Formula	Symmetry	Theory	Formation energy from the elements [eV per atom]
Y6C3Te2	C2/m, No. 12	DFT-r2SCAN	-0.92
SrNi2Pt	R-3m, No. 166	DFT-r2SCAN	-0.34
CaYbInSe4	Pnma, No. 62	r²SCAN+rVV10	-1.56
SrAcTcN4	P2_1/m, No. 11	DFT-r2SCAN	-0.92
Sr2Rh3Sb2	C2/m, No. 12	DFT-r2SCAN	-0.63
RbKTeF6	P3	DFT-r2SCAN	-2.64
CaMg30NiO32	P4/mmm	r²SCAN+U	-2.98
Li3TiV3O8	C2/m, No. 12	r²SCAN+U	-2.61
Li5AgS3	C2/c, No. 15	DFT-r2SCAN	-1.26
Nb2Ni3S8	Pbam, No. 55	DFT-r2SCAN	-0.86
Y2Pt9Al	Cmmm, No. 65	DFT-r2SCAN	-0.91
Ti4CuAuN2	P-6m2, No. 187	DFT-r2SCAN	-1.10